Calculated properties

GGA-PBE gives the In<sub>P</sub><sup>0</sup> defect (site 5 of 6) in Ga5 In1 P6 (P3m1) (36-atom cell) (remark: doubtful) a net spin moment of the cell of 0.135 μB and a largest spin moment on one atom of 0.019 μB.
As measured, LiNbO3 (R3c) has an electron affinity of 1.5 eV. GGA-PBE gives the (10-11) surface of ilmenite-type LiNbO<sub>3</sub> (4.3 Å film) an electron affinity of 3.87 eV.
GGA-PBEsol predicts that Al1 In1 (P4/mmm) has a resistivity times mean free path, ρλ (in the basal plane) of 6.162 10⁻¹⁶ Ω m² and a resistivity times mean free path, ρλ (along c) of 5.075 10⁻¹⁶ Ω m².
PET-OMAD-S (machine-learned potential) gives Au2In4Ag3Sn (Amm2) a highest zone-centre vibration of the computed cell of 132.0 cm⁻¹.